Computed values

HISS gives Cu at the Zn position paired with a Zn vacancy (Cu_Zn–V_Zn) in wurtzite zinc(II) oxide in P6₃mc, hexagonal (net spin 2 μB at charge -1 and 1 μB at charge -2, in a metastable form at charge -1) (remark: from an extrapolated curve; such barriers missed their lab check, and real ones can be far lower) a height of the crossing point above the initial-state minimum in the configuration coordinate diagram, hole capture at q = -2 of 0.20 eV.

r²SCAN+rVV10 gives SiMe3(NHSiMe3) adsorbed on bare β-Si3N4(0001) (coverage 0.67 per nm², intact) (remark: the surface is metastable, as it has a lower form; at best metastable, as a reacted form is lower in r2SCAN+rVV10) a shortest N-Si bond length between adsorbate and surface of 1.89 Å, a largest adsorption-induced change in Si-N bond length of 0.157 Å, a largest adsorption-induced change in Si-C bond length of 0.023 Å and a largest adsorption-induced change in N-H bond length of 0.020 Å.

harmonic transition-state theory on RPBE//rev-vdW-DF2 gives PtF₆* + Si(CH₃)₃* → PtF₅* + SiF(CH₃)₃* on Pt(111) (remark: the saddle is only one stage's, and another may be higher; DFT didn't follow the whole path) a 300 °C reverse rate constant per site at unit coverages, log10(k/s⁻¹) of -8.1.

r²SCAN+rVV10//rev-vdW-DF2 predicts that the dissociation of SiCl₂* into SiCl* and Cl* on the Si-terminated Mo₃Si(110) surface precovered with 14.8 Si atoms/nm² (1.35 nm² cell) (remark: the same calculation in rev-vdW-DF2 missed its lab check on clean surfaces' barriers; an adsorbed state may be short-lived; the layer has a lower arrangement that the search missed) has an E_TS − E_IS, with the adsorbed reactant as initial state of 0.48 eV.